DFT results

When holes in Cu3NbSe2S2 (space group Cmm2) is calculated with HSE06 + SOC, the Seebeck coefficient S at T = 900 K and doping concentration 1e+18 cm⁻³ is 706 μV/K, the Seebeck coefficient S at T = 900 K and doping concentration 1e+19 cm⁻³ is 508 μV/K, the Seebeck coefficient S at T = 900 K and doping concentration 1e+20 cm⁻³ is 318 μV/K and the Seebeck coefficient S at T = 900 K and doping concentration 1e+21 cm⁻³ is 150 μV/K.
When CB electrons in BaCa3Si10O6N12 (space group P1) is calculated with HSE06 + SOC, the Seebeck coefficient S at T = 900 K and doping concentration 1e+18 cm⁻³ is -602 μV/K, the Seebeck coefficient S at T = 900 K and doping concentration 1e+19 cm⁻³ is -404 μV/K, the Seebeck coefficient S at T = 900 K and doping concentration 1e+20 cm⁻³ is -209 μV/K and the Seebeck coefficient S at T = 900 K and doping concentration 1e+21 cm⁻³ is -47 μV/K.
We ran r2SCAN + SOC on CB electrons in Pt5GaP (space group P4/mmm) (remark: The undoped crystal's own electrons and holes change the coefficient by 10 μV/K or more up to 10²¹ per cm³ at 300 K, up to 10²¹ at 600 K and up to 10²¹ at 900 K, and the second set's often at heavier doping and lower temperature too. Those values hang on the overlap, and on giving electrons and holes the same relaxation time. r2SCAN can close a real gap. HSE06 gives these bands no gap) and found that its Seebeck coefficient S at T = 900 K and doping concentration 1e+18 cm⁻³ is -3 μV/K, its Seebeck coefficient S at T = 900 K and doping concentration 1e+19 cm⁻³ is -3 μV/K, its Seebeck coefficient S at T = 900 K and doping concentration 1e+20 cm⁻³ is -4 μV/K and its Seebeck coefficient S at T = 900 K and doping concentration 1e+21 cm⁻³ is -15 μV/K.
We ran HSE06 + SOC on holes in Mg2HfO4 (space group Fd-3m) and found that its Seebeck coefficient S at T = 900 K and doping concentration 1e+18 cm⁻³ is 866 μV/K, its Seebeck coefficient S at T = 900 K and doping concentration 1e+19 cm⁻³ is 667 μV/K, its Seebeck coefficient S at T = 900 K and doping concentration 1e+20 cm⁻³ is 469 μV/K and its Seebeck coefficient S at T = 900 K and doping concentration 1e+21 cm⁻³ is 271 μV/K.
When CB electrons in ZnTe (space group P6422) is calculated with r2SCAN + SOC (remark: The undoped crystal's own electrons and holes change the coefficient by 10 μV/K or more up to 10¹⁸ per cm³ at 900 K, and the second set's often at heavier doping and lower temperature too. Those values hang on the gap, and on giving electrons and holes the same relaxation time. r2SCAN usually makes a gap too narrow. HSE06 gives these bands a gap of 1.28 eV), the Seebeck coefficient S at T = 900 K and doping concentration 1e+18 cm⁻³ is -531 μV/K, the Seebeck coefficient S at T = 900 K and doping concentration 1e+19 cm⁻³ is -354 μV/K, the Seebeck coefficient S at T = 900 K and doping concentration 1e+20 cm⁻³ is -176 μV/K and the Seebeck coefficient S at T = 900 K and doping concentration 1e+21 cm⁻³ is -85 μV/K.
We ran r2SCAN + SOC on CB electrons in trirutile MgSb2O6 and found that its Seebeck coefficient S at T = 900 K and doping concentration 1e+18 cm⁻³ is -487 μV/K, its Seebeck coefficient S at T = 900 K and doping concentration 1e+19 cm⁻³ is -292 μV/K and its Seebeck coefficient S at T = 900 K and doping concentration 1e+20 cm⁻³ is -121 μV/K.
We ran r2SCAN + SOC on CB electrons in chalcopyrite MgSiP2 (space group I-42d) and found that its Seebeck coefficient S at T = 900 K and doping concentration 1e+18 cm⁻³ is -521 μV/K, its Seebeck coefficient S at T = 900 K and doping concentration 1e+19 cm⁻³ is -326 μV/K and its Seebeck coefficient S at T = 900 K and doping concentration 1e+20 cm⁻³ is -163 μV/K.
We ran r2SCAN + SOC on holes in β-HfB2O5 and found that its Seebeck coefficient S at T = 900 K and doping concentration 1e+18 cm⁻³ is 861 μV/K, its Seebeck coefficient S at T = 900 K and doping concentration 1e+19 cm⁻³ is 663 μV/K, its Seebeck coefficient S at T = 900 K and doping concentration 1e+20 cm⁻³ is 464 μV/K and its Seebeck coefficient S at T = 900 K and doping concentration 1e+21 cm⁻³ is 267 μV/K.
We ran HSE06 + SOC on holes in half-Heusler FeZrTe and found that its Seebeck coefficient S at T = 900 K and doping concentration 1e+18 cm⁻³ is 805 μV/K, its Seebeck coefficient S at T = 900 K and doping concentration 1e+19 cm⁻³ is 607 μV/K, its Seebeck coefficient S at T = 900 K and doping concentration 1e+20 cm⁻³ is 409 μV/K and its Seebeck coefficient S at T = 900 K and doping concentration 1e+21 cm⁻³ is 218 μV/K.
When electrons in AgAlTe2 (space group I-42d) is calculated with HSE06 + SOC, the Seebeck coefficient S at T = 900 K and doping concentration 1e+18 cm⁻³ is -408 μV/K, the Seebeck coefficient S at T = 900 K and doping concentration 1e+19 cm⁻³ is -224 μV/K and the Seebeck coefficient S at T = 900 K and doping concentration 1e+20 cm⁻³ is -127 μV/K.
We ran HSE06 + SOC on CB electrons in CrB-type ZrSi and found that its Seebeck coefficient S at T = 900 K and doping concentration 1e+18 cm⁻³ is -30 μV/K, its Seebeck coefficient S at T = 900 K and doping concentration 1e+19 cm⁻³ is -30 μV/K, its Seebeck coefficient S at T = 900 K and doping concentration 1e+20 cm⁻³ is -30 μV/K and its Seebeck coefficient S at T = 900 K and doping concentration 1e+21 cm⁻³ is -30 μV/K.
We ran r2SCAN + SOC on CB electrons in CaSi2B2O8 (space group P-1) and found that its Seebeck coefficient S at T = 900 K and doping concentration 1e+18 cm⁻³ is -671 μV/K, its Seebeck coefficient S at T = 900 K and doping concentration 1e+19 cm⁻³ is -473 μV/K, its Seebeck coefficient S at T = 900 K and doping concentration 1e+20 cm⁻³ is -281 μV/K and its Seebeck coefficient S at T = 900 K and doping concentration 1e+21 cm⁻³ is -115 μV/K.
We ran r2SCAN + SOC on CB electrons in Ca2InVO6 (space group P21/c) and found that its Seebeck coefficient S at T = 900 K and doping concentration 1e+18 cm⁻³ is -870 μV/K, its Seebeck coefficient S at T = 900 K and doping concentration 1e+19 cm⁻³ is -672 μV/K, its Seebeck coefficient S at T = 900 K and doping concentration 1e+20 cm⁻³ is -474 μV/K and its Seebeck coefficient S at T = 900 K and doping concentration 1e+21 cm⁻³ is -278 μV/K.
We ran r2SCAN + SOC on holes in BaLaAlO4 (space group P212121) and found that its Seebeck coefficient S at T = 900 K and doping concentration 1e+18 cm⁻³ is 843 μV/K, its Seebeck coefficient S at T = 900 K and doping concentration 1e+19 cm⁻³ is 645 μV/K, its Seebeck coefficient S at T = 900 K and doping concentration 1e+20 cm⁻³ is 447 μV/K and its Seebeck coefficient S at T = 900 K and doping concentration 1e+21 cm⁻³ is 249 μV/K.
When CB electrons in C4H14Li2O12P4 (space group C2/c) is calculated with r2SCAN + SOC, the Seebeck coefficient S at T = 900 K and doping concentration 1e+18 cm⁻³ is -596 μV/K, the Seebeck coefficient S at T = 900 K and doping concentration 1e+19 cm⁻³ is -398 μV/K, the Seebeck coefficient S at T = 900 K and doping concentration 1e+20 cm⁻³ is -208 μV/K and the Seebeck coefficient S at T = 900 K and doping concentration 1e+21 cm⁻³ is -52 μV/K.
When holes in Sr2Ag2ZrS5 (space group C2/m) is calculated with HSE06 + SOC, the Seebeck coefficient S at T = 900 K and doping concentration 1e+18 cm⁻³ is 601 μV/K, the Seebeck coefficient S at T = 900 K and doping concentration 1e+19 cm⁻³ is 415 μV/K, the Seebeck coefficient S at T = 900 K and doping concentration 1e+20 cm⁻³ is 228 μV/K and the Seebeck coefficient S at T = 900 K and doping concentration 1e+21 cm⁻³ is 100 μV/K.